- monoclinic HfO2(001) hydroxylated to 7.6 bridging OH nm⁻², ordered monolayer of the aminosilane C16H37NSi (O-H* + R-SiMe2(NMe2) → O-SiMe2R* + HNMe2, R = dodecyl), 2.53 molecules/nm², 2 per cell: r2SCAN+rVV10 on rev-vdW-DF2 geometries (remark: not checked against measurements) monolayer formation energy per molecule from the uncoated substrate and the vapor (negative values favorable) -1.65 eV
- zinc blende GaP (F-43m), (Cd_Ga–O_P) defect complex, charge -1, spin 1/2, about C3v symmetry, nucleus: Cd with 1 O at 2.43 Å and 3 P at 2.52 Å, part of the defect, 3.49 Å from the atom with the most spin: hybrid DFT (HSE06) (remark: this charge is never the stable one; probably depends on the cell's size) Voronoi atomic spin population ρ 0.059 electrons, s contribution to the site's PAW-sphere spin magnetisation 0.009 electrons, net p-electron spin within the atom's projector augmented-wave sphere 0.017 electrons, N_d↑ − N_d↓ in the atom's PAW sphere -0.002 electrons, f-electron spin density integrated over the atomic PAW sphere 0.001 electrons
- m-O2Zr, N_i, net magnetization 1 μB (q = +2), 0 μB (q = +1): HISS (remark: this method missed its lab check) (2+/1+) CTL above the VBM 2.75 eV, (2+/1+) CTL below the CBM 3.38 eV
- reaction AlH3(N(CH3)3)* → AlH3* + N(CH3)3* on Al/Ir-terminated IrAl(110) precovered with 3.9 Al per nm², A = 1.02 nm²: rev-vdW-DF2 (remark: this method missed its lab check on clean surfaces' barriers; the barrier may be far too high, as the path may not begin at the reactant's lowest pose; only an estimate, as no saddle converged) apparent activation energy relative to the gas-phase reactant -1.13 eV, TS energy shift, covered minus clean surface, gas-referenced 1.64 eV
- reactant complex of the gas-phase abstraction SiH(N(CH3)2)3 + Br → SiH(N(CH2)(CH3))(N(CH3)2)2 + HBr, calculated as a doublet: ωB97X-D3(BJ) ΔS(298 K, 1 bar) relative to separated reactants -120.0 J/(mol K), N–Br bond length (additional bond between the reactants) 2.53 Å, N-Br Mayer bond order (extra bond between the reactants) 0.41, net Hirshfeld charge on the first reactant moiety 0.22 e, sum of atomic spin populations over the first reactant 0.41
- β-Si3N4(0001) covered with NH2 (6.0 nm⁻²) and NH (6.0 nm⁻²), band of the scissor of NH2 bonded to Si (one mode per cell) at the reacting site after the step N-Hf(NH2)(NMe2)2* + NH3 → N-Hf(NH2)2(NMe2)* + HNMe2 (earlier: Hf(NMe2)4 binds at N-H and loses NMe2 as HNMe2, then NH3 replaces the grafted group's NMe2 with NH2, releasing HNMe2), simulation cell of 1.5 nm²: DFT-PBEsol (remark: not checked against measurements; another conformer than in r2SCAN+rVV10; the product may have lower forms) I_IR per cell (E ⊥ surface) 0.5 km/mol
- amorphous mixed oxide of indium, gallium and zinc in the atomic proportions 2:1:2, O atom (bonded to 3 In and 1 Zn; 3.31 Å from the defect) at an O vacancy holding one H (charge -1; as H on metal; the missing O was bonded to 1 Ga and 3 Zn; nearest metals Zn at 1.7 Å, Ga at 2.1 Å, Zn at 2.5 Å, Zn at 2.8 Å and In at 2.8 Å): LAK on r2SCAN geometries (remark: such values missed their lab check; a learned potential made the glass; it may ionize in a larger cell; metals trap two of the electrons, and in HSE06 such forms are almost never as stable as charge +1) ¹⁷O QCC (C_Q) -2.46 MHz
- HfZrO4 (Pc), Ga on Hf's site next to N on O's site, polar orthorhombic phase, Hf and Zr in alternate (001) planes, charge -1, spin 1/2, on the O site with 2 Hf and 1 Zr at a mean 2.11 Å, about C1 symmetry, nucleus: O with 1 Hf at 2.00 Å, 1 Ga at 2.10 Å and 1 Zr at 2.11 Å, 2.7 Å from the atom with the most spin: DD-PBE0 on HSE06 geometries (remark: this charge is never the stable one) ¹⁷O A_iso -5.56 MHz, anisotropic ¹⁷O hyperfine coupling constant b (A∥ = a + 2b) -3.76 MHz, Voronoi atomic spin population ρ 0.020 electrons
- surface obtained by adsorbing 1.6 HF per nm² on the bare (001) face of anatase TiO2, removal of one surface atom as H2O(g), cell area 1.28 nm²: r2SCAN+rVV10 (remark: not checked against measurements; a rebuilt layer, which a real surface needn't reach; an upper bound; the starting surface has a lower form) removal energy at the easiest site found, with any ligands taken from the surface 2.88 eV
- slab model of the orthorhombic Pca21 Hf0.5Zr0.5O2 (010) surface (free-standing, 6 cation layers), polar axis c, Hf and Zr in alternate planes, 2×1 cell, bare, doped with 1 Ti for Hf per 53 Å² cell, dopants in the second cation layer: r2SCAN on r2SCAN+rVV10 geometries (remark: the same calculation in r2SCAN+rVV10 missed its lab check) segregation energy relative to the slab center (negative = favorable) -0.352 eV per Ti
- the reaction Ru(CH2CHCH2)2(cod)* → Ru(CH2CHCH2)(CH2CCH2)(cod)* + H* on Ru(0001) precovered with 7.5 O per nm², 1.59 nm² cell, cod: 1,5-cyclooctadiene: rev-vdW-DF2 C–H distance in the transition state, breaking bond 1.66 Å, TS imaginary mode frequency with a frozen slab (absolute value) 857 cm^-1, net charge on the adsorbate at the saddle point (Bader partitioning) 0.18 e, ZPE correction to E_a,fwd -0.16 eV
- InGaZnO4 in a low-density amorphous state at 5.53 g/cm³, In atom (neighbours O at 2.11, 2.14, 2.16, 2.26, 2.27 and 2.35 Å; nearest metal Zn at 3.00 Å; 5.82 Å from the defect) at an O vacancy holding one H (charge 0; as H on metal; the missing O was bonded to 1 Ga and 2 Zn; nearest metals Zn at 1.6 Å, Zn at 1.8 Å, Ga at 2.2 Å, Zn at 3.3 Å and Ga at 3.3 Å): DFT (r2SCAN) (remark: not checked against measurements; a learned potential made the glass; this method's Ga and In couplings were 30 to 70% too small in two measured radicals; the isotropic part lacks core polarization; this form is never the stable one in HSE06) isotropic hyperfine constant A_iso of ¹¹⁵In 48.9 MHz, smallest-magnitude principal value of the ¹¹⁵In hyperfine tensor 47.1 MHz, A_mid(¹¹⁵In) (hyperfine principal value of intermediate magnitude) 47.2 MHz, largest-magnitude principal value of the ¹¹⁵In hyperfine tensor 52.3 MHz
- slab model of the orthorhombic Pca21 ZrO2 (001) surface (free-standing, 6 cation layers), polar c axis, 1×2 cell, 2 OH⁻ on the P+ face and 2 H⁺ on the P− face, 2 Sc_Zr + 1 V_O per 53 Å² cell, Sc in the outermost cation layer of the P+ face: LDA on r2SCAN+rVV10 geometries (remark: not checked against measurements; includes a lasting rearrangement of the host; sensitive to the arrangement of H) ΔE_vac(doped) − ΔE_vac(undoped) with ΔE_vac taken as positive minus negative polar face 0.06 eV
- vitreous GeS2, reaction S-S + CH3OH → S-OCH3 + H-S of one molecule with one S-S bond, at one 2.06 Å bond picked for a low product, with the attacked S bonded to 1 S and 1 Ge, and the leaving S to 1 S and 1 Ge at an angle of 95° to the bond: PBE0-D3(BJ) on r2SCAN+rVV10 geometries (remark: a learned potential made the glass; the highest of 2 saddles) theoretical gamma-point energy gap of the simulation cell at the TS geometry 2.51 eV
- a-Ga-Zn-O (cation ratio Ga:Zn = 1:1), Ga atom (bonded to 4 O at 1.84 to 1.90 Å), pristine structure from quench run 6: LAK on r2SCAN geometries (remark: such values missed their lab check; a learned potential made the glass) ⁷¹Ga QCC (C_Q) -14.7 MHz
- amorphous mixed oxide of indium, gallium and zinc in the atomic proportions 1:1:4, H atom (neighbours Zn at 1.71 Å (which has 3 O), Zn at 1.75 Å (3 O), In at 2.30 Å (2 O); nearest O at 2.82 and 2.95 Å) at an O vacancy holding one H (charge 0; as H on metal; the missing O was bonded to 1 In and 2 Zn; nearest metals Zn at 1.8 Å, Zn at 1.9 Å, In at 2.5 Å, Zn at 2.8 Å and In at 3.0 Å): DFT (r2SCAN) (remark: not checked against measurements; a learned potential made the glass; this form is never the stable one in HSE06) isotropic hyperfine coupling a_iso(¹H) 96 MHz, principal ¹H hyperfine coupling constant of least magnitude 93.0 MHz, ¹H HFCC (intermediate-magnitude principal component) 93.0 MHz, largest-magnitude eigenvalue of the ¹H hyperfine matrix 103 MHz
- beta-Ga2O3, Pd_Ga, charge 0, spin 1/2, on the Ga site with 6 O at a mean 2.00 Å, about C1 symmetry, nucleus: Ga with 6 O at 1.89 to 2.10 Å, 3.08 Å from the atom with the most spin: r2SCAN on HSE06 geometries ⁶⁹Ga nuclear quadrupole coupling eQV_zz/h -9.62 MHz, Voronoi atomic spin population ρ 0.000 electrons
- SiHMe3 adsorbed on amorphous Al2O3 with 7.2 F per nm², molecular adsorbate, areal density 0.90 nm⁻²: rev-vdW-DF2//r2SCAN+rVV10 (remark: not checked against measurements; one small patch, and a learned potential made the glass; the surface is metastable, as it has a lower form) energy of adsorption, negative when adsorption is favorable -0.84 eV
- amorphous mixed oxide of indium, gallium and zinc in the atomic proportions 3:1:2, Zn atom (bonded to 4 O; 3.56 Å from the defect) at an O vacancy with one H 2.8 Å away (charge -1; as H on metal; the missing O was bonded to 1 In, 1 Ga and 2 Zn; the metals nearest to the vacant site are Ga at 1.5 Å, In at 1.8 Å, Zn at 2.7 Å, Zn at 2.9 Å and Zn at 3.0 Å): DFT (r2SCAN) (remark: such values missed their lab check; a learned potential made the glass; it may ionize in a larger cell; metals trap two of the electrons, and in HSE06 such forms are almost never as stable as charge +1; the sign means little, as η is near 1) ⁶⁷Zn C_Q -26.1 MHz, EFG asymmetry parameter η 0.97
- grain boundary diffusion of Zr along the Σ5 (310)[001] symmetric tilt grain boundary in fcc Cu: DFT (r2SCAN) (remark: this method missed its lab check) activation enthalpy of diffusion in the [1-30] direction, including any defect formation enthalpy 2.28 eV
- short-circuited Fe/BaTiO3/Fe heterostructure (tetragonal P4mm film, all layers (001)-oriented), 16 cation planes thick, ending in TiO2 below and BaO above, bcc Fe strained to fit the film, abrupt single-domain model, polarized away from the top interface: r2SCAN+rVV10 (remark: not checked against measurements; carriers spilled into the film in r2SCAN+rVV10, so barriers and fields reflect a pinned band edge, not the interface) out-of-plane electric field E_film (negative if opposed to the polarization P) 0.1 MV/cm
- HfO4Si (I41/amd), (F_O–Y_Hf) defect complex, charge -1, spin 1/2, about Cs symmetry, nucleus: Si with 4 O at 1.64 to 1.68 Å, 2.89 Å from the atom with the most spin: hybrid DFT (HSE06) (remark: this charge is never the stable one) Voronoi atomic spin population ρ 0.116 electrons, s contribution to the site's PAW-sphere spin magnetisation 0.003 electrons, net p-electron spin within the atom's projector augmented-wave sphere 0.016 electrons, N_d↑ − N_d↓ in the atom's PAW sphere 0.015 electrons
- adsorbed SiH3 on the Si-terminated (111) surface of C54-phase TiSi2 at a C6H6 precoverage of 1.7 nm⁻², A = 1.82 nm²: r2SCAN+rVV10//rev-vdW-DF2 (remark: the same calculation in rev-vdW-DF2 missed its lab check on clean surfaces; the clean surface's cell may differ in width) ΔE_ads relative to the clean surface (positive = weaker adsorption) -0.03 eV
- Cl diffusion along the Σ3(112)[1-10] symmetric tilt GB in fcc Rh: DFT-PBEsol (remark: the same calculation in r2SCAN missed its lab check) migration barrier of the Cl_Rh–V_Rh complex in the [1-10] direction 1.56 eV, migration barrier of the Cl_Rh–V_Rh complex in the [11-1] direction 1.57 eV, diffusion barrier of the Cl interstitial or interstitialcy along [1-10] 0.37 eV